Calculated properties

According to r2SCAN+SOC, a neutral niobium vacancy defect (Vac_{Nb}) (site 1 of 2) in ordered Ta0.625Nb0.375C in P4/mmm, #123 (vs. pure elements, 32 atoms/cell) (remark: doubtful: it includes the strain energy of another functional's geometry) has a formation enthalpy of 4.0 eV.